Computed values

Crystal	System	Method	Remark	Result
MFM capacitor at V = 0 (film: Pca21 Hf0.5Zr0.5O2 (001), both electrodes: RuO2 (100) with O termination)	8 cation planes thick, ordered alloy, rutile RuO2 strained to fit the film, abrupt single-domain model, polarization counted from cubic fluorite, with 1/2 O removed and 1/2 F added for each outermost cation at its top interface, polarized away from the top interface	RPBE on r2SCAN+rVV10 geometries	not checked against measurements; an energy is sensitive to spin; the reference film became distorted at an interface; includes any change in the interface's reconstruction	energy change from the stoichiometric interface (relative to O2 and F2 at 0 K, uncorrected) -1.72 eV per O replaced
ferroelectric orthorhombic (Pca2_1) Hf0.5Zr0.5O2(001) sandwiched between short-circuited Si-terminated CoSi2(001) electrodes	8 cation planes thick, ordered alloy, fluorite-type CoSi2 strained to fit the film, abrupt single-domain model, polarization counted from cubic fluorite, with 1/2 O removed and 1/2 N added for each outermost cation at its top interface, polarized toward the top interface	r2SCAN+rVV10	not checked against measurements; the electrode is strained by up to 5.1%; includes any change in the interface's reconstruction	energy change from the stoichiometric interface (relative to O2 and N2 at 0 K, uncorrected) 3.32 eV per O replaced